crystal  system  theory  remark  result
fluorosilicate glass (SiOF) with 7% F (modelled as Si36F8O68)  reaction Si-F + HF → Si-F + HF of one molecule with one Si-F bond, at one 1.58 Å bond picked for a low transition state, with the attacked Si bonded to F at 1.58, O at 1.60, O at 1.61 and O at 1.61 Å, and the leaving F to Si at 1.58 Å, the 1st of 2 such, at the transition state  r2SCAN+rVV10  the glass is a bond-switching model  imaginary wavenumber with the rest of the glass held still 488 cm-1; distance from the attacked Si to the leaving F 1.83 Å; distance from the attacked Si to the molecule's F 1.88 Å; distance from the molecule's F to the transferred H 1.17 Å; distance from the leaving F to the transferred H 1.16 Å
amorphous Si36N22C28H54 (SiCN:H, [H] = 39 at.%)  reaction Si-CH3 + H2S → Si-SH + CH4 of one molecule with one Si-CH3 bond, TS structure, single representative site, starting from Si-C length 1.86 Å, attacked Si coordination 2 N + 2 C, leaving C coordination 3 H + 1 Si, angles at C of 110, 111 and 112 deg to the bond  r2SCAN+rVV10  the glass is a bond-switching model  imaginary wavenumber with the rest of the glass held still 282 cm-1; distance from the attacked Si to the leaving C 2.24 Å; distance from the attacked Si to the molecule's S 2.84 Å; distance from the molecule's S to the transferred H 1.97 Å; distance from the leaving C to the transferred H 1.21 Å
low-density amorphous SiO2  reaction Si-O + HF → Si-F + H-O of one molecule with one Si-O bond, TS for attack on Si with 4 O ligands, at one bond of length 1.61 Å selected for a low transition state, leaving O attached to 2 Si at 125° relative to the bond  r2SCAN+rVV10  the glass is a bond-switching model; the highest of 2 saddles  imaginary wavenumber with the rest of the glass held still 669 cm-1; distance from the attacked Si to the leaving O 1.75 Å; distance from the attacked Si to the molecule's F 1.87 Å; distance from the molecule's F to the transferred H 1.20 Å; distance from the leaving O to the transferred H 1.18 Å
borophosphosilicate glass (Si28B6P4O75, B:P:Si = 3:2:14)  reaction Si-O + HF → Si-F + H-O of one molecule with one Si-O bond, TS for attack on Si with 4 O ligands, at one bond of length 1.6 Å selected for a low transition state, leaving O attached to 2 Si at 138° relative to the bond  r2SCAN+rVV10  the glass is a bond-switching model; the highest of 2 saddles  imaginary wavenumber with the rest of the glass held still 859 cm-1; distance from the attacked Si to the leaving O 1.70 Å; distance from the attacked Si to the molecule's F 1.93 Å; distance from the molecule's F to the transferred H 1.21 Å; distance from the leaving O to the transferred H 1.22 Å
a-SrTiO3  reaction Sr-O + H2O → Sr-OH + H-O of one molecule with one Sr-O bond, at one 2.63 Å bond picked for a low transition state, with the attacked Sr bonded to 7 O, and the leaving O to 1 Ti and 3 Sr at angles of 90°, 118° and 145° to the bond, at the transition state  r2SCAN+rVV10  a learned potential made the glass; other bonds change too; the attacked bond doesn't fully break  imaginary wavenumber with the rest of the glass held still 163 cm-1; distance from the attacked Sr to the leaving O 2.70 Å; distance from the attacked Sr to the molecule's O 2.67 Å; distance from the molecule's O to the transferred H 1.19 Å; distance from the leaving O to the transferred H 1.23 Å
low-k organosilicate glass (SiCOH) with a 2:3 CH3:Si ratio (Si27C18O45H54 supercell)  reaction Si-CH3 + HBr → Si-Br + CH4 of one molecule with one Si-CH3 bond, TS geometry, one site chosen for a low TS energy (before reaction: bond length 1.83 Å, Si under attack bound to 3 O and 1 C, departing C bound to 3 H and 1 Si at 110°, 110° and 113° from the bond)  r2SCAN+rVV10  the glass is a bond-switching model  imaginary wavenumber with the rest of the glass held still 157 cm-1; distance from the attacked Si to the leaving C 2.28 Å; distance from the attacked Si to the molecule's Br 2.91 Å; distance from the molecule's Br to the transferred H 2.23 Å; distance from the leaving C to the transferred H 1.16 Å
SiCO glass without hydrogen (carbon content 9 at.%, represented by Si42C10O64)  reaction Si-C + HF → Si-F + H-C of one molecule with one Si-C bond, at one 1.89 Å bond picked as typical, with the attacked Si bonded to 2 O and 2 C, and the leaving C to 4 Si at angles of 82°, 112° and 120° to the bond, at the transition state  r2SCAN+rVV10  the glass is a bond-switching model  imaginary wavenumber with the rest of the glass held still 962 cm-1; distance from the attacked Si to the leaving C 2.12 Å; distance from the attacked Si to the molecule's F 1.95 Å; distance from the molecule's F to the transferred H 1.19 Å; distance from the leaving C to the transferred H 1.39 Å
silicon-rich amorphous SiN:H containing 13 at.% hydrogen (modeled as Si52N56H16)  reaction Si-Si + H2O → Si-OH + H-Si of one molecule with one Si-Si bond, at one 2.5 Å bond picked as typical, with the attacked Si bonded to 3 N and 1 Si, and the leaving Si to 3 N and 1 Si at angles of 81°, 109° and 133° to the bond, at the transition state  r2SCAN+rVV10  the glass is a bond-switching model; the attacked bond doesn't fully break  imaginary wavenumber with the rest of the glass held still 1303 cm-1; distance from the attacked Si to the leaving Si 2.70 Å; distance from the attacked Si to the molecule's O 1.88 Å; distance from the molecule's O to the transferred H 1.21 Å; distance from the leaving Si to the transferred H 1.82 Å
a-SiC:H with 42 at.% H (modeled as Si40C44H60)  reaction Si-H + NH3 → Si-NH2 + H2 of one molecule with one Si-H bond, at one 1.5 Å bond picked for a low product, with the attacked Si bonded to 1 H and 3 C, and the leaving H to 1 Si, at the transition state  r2SCAN+rVV10  the glass is a bond-switching model; other bonds change too  imaginary wavenumber with the rest of the glass held still 544 cm-1; distance from the attacked Si to the leaving H 2.73 Å; distance from the attacked Si to the molecule's N 1.78 Å; distance from the molecule's N to the transferred H 1.28 Å; distance from the leaving H to the transferred H 0.95 Å